DFT results

AgMn$_{4}$O$_{8}$ (space group No. 8) by HSE06 → computed VBM–CBM gap 1.57 eV
ordered Ba$_{0.5}$Ca$_{0.5}$Pt$_{2}$ (space group No. 191) by r²SCAN → computed VBM–CBM gap 0.00 eV
Ga$_{2}$OF$_{4}$ (space group No. 165) by HSE06 → computed VBM–CBM gap 5.05 eV
Li$_{2}$MgCrRe$_{2}$B$_{6}$P$_{12}$ (space group No. 8) by r²SCAN → computed VBM–CBM gap 0.81 eV